First-principles data

Q: What does DFT-r2SCAN give for W on Hf's site near the interface of monoclinic HfO2(001) on amorphous SiO2 (1.1 Å into the monoclinic HfO2 from interface 2, at a site bonded to 7 O, Fermi level at the VBM of monoclinic HfO2, against bcc W and hcp Hf) (remark: one site in one model; not checked against measurements)?
A: The defect formation energy E<sub>f</sub> for q = +2 is 0.83 eV, the defect formation energy E<sub>f</sub> for q = +1 is 3.31 eV, the defect formation energy E<sub>f</sub> for q = 0 is 6.39 eV and the defect formation energy E<sub>f</sub> for q = -1 is 10.80 eV.

Q: What does rev-vdW-DF2 give for Hf(cyclo[CCHCHCHCH])(N(CH3)2)3 adsorbed on Hf/N-terminated HfN(100) (remark: this method missed its lab check; an adsorbate's ring lies on the surface, and has nearly left its metal)?
A: The formation energy referenced to solid Hf and gas-phase CH<sub>4</sub>, NH<sub>3</sub> and H<sub>2</sub> is 5.85 eV.